Task: estimate the r2SCAN result for neutral N in an interstitial position (N_{i}) in Al5Pd (I4/mcm) (48-atom simulation cell).
Answer: maximum host-atom displacement Δr_max 0.215 angstrom

Q: What does PBEsol give for the (001) facet of Ru4CaGe6 (I-42m) (film thickness 9.1 Å)?
A: The calculated energy band gap is 0.00 eV.

Task: estimate the r2SCAN result for the (11-20) facet of YSr2S3 (P-3m1) (film thickness 8.1 Å).
Answer: calculated energy band gap 0.00 eV

Task: estimate the HSE06 result for a substitutional Cd impurity at the Sc site (Cd_{Sc}) (site 1 of 4) in ordered Sc2Hf0.5Ti0.5O5 (Cm) (sublattice concentration 1/12).
Answer: substitution energy 9.16 eV

Q: What does LDA give for the (100) facet of AlPdBaSi2 (I-4m2) (film thickness 4.3 Å) (remark: doubtful: it includes the strain energy of another functional's geometry)?
A: The surface formation energy is 1.12 J/m^2.

Task: estimate the r2SCAN result for Pd8Nb (I4/mmm).
Answer: mean atomic volume 15.1 Å^3/atom

Task: estimate the HSE06 result for the neutral Ag vacancy (V_{Ag}) (site 5 of 7) in ZnAg14Au (Amm2) (32-atom supercell, referenced to the pure elements) (remark: doubtful: it includes the strain energy of another functional's geometry).
Answer: ΔEf 0.72 eV

Q: What does r2SCAN give for NiRuMo2 (I4/mmm)?
A: The density of states within about 0.2 eV of the Fermi energy is 0.508 states/eV per atom and the ⟨vF⟩ is 6.524 10⁵ m/s.

Task: estimate the r2SCAN result for double perovskite TiNiLa2O6.
Answer: total magnetic moment per atom 0.20 μB per atom

Q: What does r2SCAN give for the (001) surface of BaPt4B4 (I4/m) (5.3 Å film)?
A: The surface formation energy is 1.35 J/m^2.

Q: What does r2SCAN give for the neutral Se vacancy (V_{Se}) (site 5 of 5) in ordered Mg0.125Zn0.875S0.125Se0.875 (Cm) (32-atom simulation cell)?
A: The calculated largest eigenvalue gap in the neighborhood of the Fermi level is 2.184 eV and the calculated energy of the lowest unoccupied state relative to the highest occupied state is 2.184 eV.

Q: What does r²SCAN+D4+SOC give for the (100) facet of Al2InAs2Sb (I-4m2) (film thickness 10.6 Å)?
A: The surface formation energy is 0.77 J/m^2.

Task: estimate the MACE-MPA-0 (machine-learned potential) result for SnZn3Pb4Se4Te4 (C2/m).
Answer: arithmetic mean of the Voigt and Reuss shear moduli 16.13 GPa, VRH-averaged elastic modulus E 40.18 GPa, maximum zone-centre vibrational frequency of the computational cell 220.1 cm^-1, ν_VRH 0.245, speed of sound (longitudinal, polycrystalline) 2.611 km/s and S-wave velocity of the polycrystalline material 1.517 km/s

Q: What does r2SCAN give for the (110) facet of ordered Sr0.5Ca2.5Zn2 (P4/mmm) (film thickness 10.4 Å)?
A: The workfunction is 2.93 eV.

Q: What does PET-OMat-S (machine-learned potential) give for Al5As2Sb3 (Cm) (remark: without LO-TO splitting)?
A: The highest Γ-point phonon frequency is 336 cm^-1.

Q: What does SCAN give for ordered Cd0.25Mg0.625Zn0.125Te (Amm2) (remark: doubtful: it includes the strain energy of another functional's geometry)?
A: The heat of formation is -0.79 eV atom⁻¹.

Q: What does r2SCAN give for a substitutional Au impurity at the Ta site (Au_{Ta}) in β-TaNO (P21/c) (sublattice concentration 1/8)?
A: The unit-cell edge length a is 5.027 angstrom, the lattice parameter b is 5.010 angstrom, the length of lattice vector c is 5.223 angstrom, the ⟨d⟩ from the doped site to its 7 NNs is 2.164 angstrom and the relative variation of the volume per atom is 1.571 %.

Task: estimate the rev-vdW-DF2 result for a neutral Ga-on-Ni antisite (Ga_{Ni}) in GaNiFe2 inverse Heusler alloy (32-atom supercell, referenced to the pure elements) (remark: doubtful: it includes the strain energy of another functional's geometry).
Answer: ΔEf 0.88 eV

Q: What does HSE06 give for the (010) facet of ordered ZnSe0.5Te0.5 (Cm) (film thickness 6.2 Å)?
A: The CBM depth below vacuum is 3.30 eV.

Task: estimate the r2SCAN result for SnAg3La4 (I4/mmm).
Answer: density of states within about 0.4 eV of the Fermi energy 0.969 states/eV per atom

Task: estimate the r2SCAN result for the (001) facet of ZnRh2La2 (C2/c) (film thickness 7.7 Å).
Answer: density of states within about 0.2 eV of the Fermi energy 0.516 states/eV per atom

Q: What does r2SCAN give for Pd substituting for Ru (next to 1 Ag, 7 Al, 2 Co and 4 Ru) in Ru3CoAgAl5 (Cm) (1 in 9)?
A: The density of states within about 0.4 eV of the Fermi energy is 0.395 states/eV per atom, the electron spin polarization in an energy window around EF is -17.32 %, the total magnetic moment per cell is 7.165 μ_B and the maximum atom-resolved spin moment is 2.037 μ_B.

Q: What does r²SCAN+SOC give for the neutral Sc vacancy (V_{Sc}) (14-fold site) in ZnCu2IrSc4 (R-3m) (32-atom supercell, referenced to the pure elements) (remark: doubtful: it includes the strain energy of another functional's geometry)?
A: The ΔEf is 2.95 eV.

Q: What does AM05 give for a substitutional Ni impurity at the Si site (Ni_{Si}) in tetragonal iron disilicide (sublattice concentration 1/16)?
A: The density of states within about 0.4 eV of the Fermi energy is 0.412 states/eV per atom.

Q: What does HISS give for LaHCl2 (R3m)?
A: The calculated largest eigenvalue gap in the neighborhood of the Fermi level is 6.226 eV and the calculated energy of the lowest unoccupied state relative to the highest occupied state is 6.226 eV.

Q: What does r²SCAN+rVV10 give for a neutral O interstitial in AgIn2 (Fm-3m) (24-atom cell, Ag-rich) (remark: doubtful)?
A: The ΔEf is -1.13 eV.

Q: What does r²SCAN+D4 give for a substitutional C impurity at the Se site (C_{Se}) in Sb2Se2Te (R-3m) (sublattice concentration 1/14)?
A: The calculated largest eigenvalue gap in the neighborhood of the Fermi level is 0.625 eV and the calculated energy of the lowest unoccupied state relative to the highest occupied state is 0.000 eV.

Q: What does HSE06 give for the (100) facet of PdRbCsSe2 (Imm2) (film thickness 3.8 Å)?
A: The calculated energy band gap is 1.28 eV.

Task: estimate the r2SCAN result for SnZr4C2As (Amm2).
Answer: mean atomic volume 17.3 Å^3/atom

Q: What does PET-MAD-S 1.6 (machine-learned potential) give for AgIrZrSc (F-43m)?
A: The heat of formation is -0.57 eV atom⁻¹.

Task: estimate the r2SCAN result for a substitutional Al impurity at the Ni site (Al_{Ni}) in NiRhLaSi2 (I-4m2) (sublattice concentration 1/5).
Answer: substitution energy 0.15 eV

Q: What does HSE06 give for the neutral Pb vacancy (V_{Pb}) (next to 4 S and 2 Se) in SnPbSSe (P2/m) (32-atom supercell, referenced to the pure elements) (remark: doubtful: it includes the strain energy of another functional's geometry)?
A: The ΔEf is 1.48 eV.